| Compound | Symmetry | Method | Remark | Result | observed |
|---|---|---|---|---|---|
| NbZrBaSe5 | No. 2 | r²SCAN+rVV10 | the magnetic order is undecided | maximum magnetic moment on an individual atom 0.54 Bohr magnetons; magnetisation μ_0M 0.00 T; absolute value of the spin polarization at E_F 0.00 %; energetic preference for ferromagnetism over the lowest-lying alternative ordering -2 meV per magnetic atom | - |
| güggenite (MgCu2O3) | - | r2SCAN meta-GGA | - | maximum magnetic moment on an individual atom 0.56 Bohr magnetons; magnetisation μ_0M 0.00 T; energetic preference for ferromagnetism over the lowest-lying alternative ordering -115.3 meV per magnetic atom | ordered moment 0.32 μB (for Cu) |
| MnFeO2(OH) | Pnma | r²SCAN+U+rVV10 | - | maximum magnetic moment on an individual atom 4.14 Bohr magnetons; magnetisation μ_0M 0.00 T; energetic preference for ferromagnetism over the lowest-lying alternative ordering -93 meV per magnetic atom | - |
| Cr3Ti2HfGe3 | No. 62 | r2SCAN meta-GGA | - | maximum magnetic moment on an individual atom 2.78 Bohr magnetons; magnetisation μ_0M 0.00 T; absolute value of the spin polarization at E_F 0.00 % | - |